First-principles data

[LDA] CrRu2(1 0 0) slab (Pnma, orthorhombic), 5.1 Å thick film: DOS within ~0.2 eV of EF = 1.248 states/eV per atom
[PBEsol] Co4NbNi (F-43m, cubic), neutral Ni on the Co site, periodic cell with 24 atoms: DOS within ~0.4 eV of EF = 1.443 states/eV per atom, spin polarisation of the electronic states near the Fermi level = -52.73 %, total spin moment ms of the cell = 14.51 Bohr magnetons, largest single-site spin moment (m_max) = 1.014 Bohr magnetons
[optB86b-vdW] As4Ca2NiPd3 (P-4m2, tetragonal), neutral Ni interstitial, periodic cell with 30 atoms: DOS within ~0.4 eV of EF = 0.492 states/eV per atom
[r2SCAN] Al4CoPtRu2 (P4/mmm, tetragonal), Fe on the Ru site (site 1 of 2), 1 out of 8: a-axis length = 4.213 Å, unit-cell parameter c = 5.887 Å, mean distance between the dopant and its 8 nearest neighbours = 2.557 Å, volumetric strain based on volume per atom = 0.056 %